Computed values

At the r2SCAN-D4/SMD//B3LYP-D4 level, Si–O bond scission in Si(OH)F2-OSi(OH)3, a molecular model of SiO2, via acidic hydrolysis with H3O⁺ in water (extra explicit waters: 3, etchant: 1 M, mechanism: associative) (remark: this method missed its lab check; probably too high, as the hydronium must stay beside the bond) shows a ΔGRC relative to isolated reactants (T = 25 °C) of 17.3 kJ/mol, a ΔG of TS1 for Si-O bond formation at 25 °C with respect to the separate reactants of 49.6 kJ/mol, a Gibbs free energy at 25 °C of adduct intermediate Int1 referenced to the infinitely separated reactants of 41.8 kJ/mol, a relative Gibbs energy of TS2 (hydrogen transfer, 25 °C, separated reactants as zero) of 65.1 kJ/mol, a second-intermediate free energy referenced to the free reactants (adduct, 25 °C) of 63.7 kJ/mol and a Gibbs free energy change at 25 °C from the isolated reactants to the third transition state (transfer of hydrogen) of 63.2 kJ/mol. According to ωB97M-V/C-PCM//B3LYP-D4, the Si-Si bond-breaking attack of HF2⁻(aq) on the Si(SiH3)2(OH)-SiH3 cluster model of silicon (extra explicit waters: 4, etchant: 1 M, mechanism: associative) (remark: this method missed its lab check) has a ΔGRC relative to isolated reactants (T = 25 °C) of 19.8 kJ/mol, a ΔG‡(TS1) relative to separated reactants (Si–F formation + 2 H transfers, 25 °C) of 51.0 kJ/mol, a Gibbs free energy at 25 °C of adduct intermediate Int1 referenced to the infinitely separated reactants of 34.4 kJ/mol, a Gibbs free energy of the second intermediate (bond cleaved, new group on the central atom) relative to the separated reactants at 25 °C of 63.4 kJ/mol, a Gibbs energy ΔG of transition state 3 (involving 2 hydrogen transfers) at 25 °C referenced to the reactants at infinite separation of 70.7 kJ/mol and a relative free energy of the product complex (PC) at 25 °C, with the sum of the isolated reactants set to zero of -91.0 kJ/mol. According to ωB97M-V/C-PCM//B3LYP-D4, the aqueous-phase reaction of H3PO4 with GeH2(GeH3)–OH (germanium cluster model) that breaks the Ge–O bond (extra explicit waters: 3, etchant: 1 M, mechanism: associative) (remark: this method missed its lab check) has a ΔGRC relative to isolated reactants (T = 25 °C) of 20.5 kJ/mol, a ΔG‡(TS1) vs. separated reactants (Ge–O formation + H transfer, 25 °C) of 54.1 kJ/mol, a Gibbs free energy of the intermediate (adduct) relative to the separated reactants at 25 °C of 2.5 kJ/mol and a relative free energy of the product complex (PC) at 25 °C, with the sum of the isolated reactants set to zero of 3.2 kJ/mol. According to LC-ωPBE-D3(BJ)/SMD//B3LYP-D4, aqueous-phase H3PO4 attack cleaving the Zr–N linkage of the Zr(OH)3-NHZr(OH)3 cluster representing an oxidized zirconium nitride surface (3 added explicit waters, c(etchant) = 1 mol/L, via initial addition of the new group to the metal) (remark: this method missed its lab check; includes the metal's uptake of water; the metal may hold too few waters; forms with a further bridge, which can be much lower, were left out) has a ΔGRC relative to isolated reactants (T = 25 °C) of -159.2 kJ/mol, a ΔG of TS1 for Zr-O bond formation at 25 °C with respect to the separate reactants of -156.9 kJ/mol, a Gibbs free energy of the intermediate (bond intact, new non-water ligand on the metal) relative to the separated reactants at 25 °C of -197.7 kJ/mol and a relative free energy of the product complex (PC) at 25 °C, with the sum of the isolated reactants set to zero of -232.9 kJ/mol.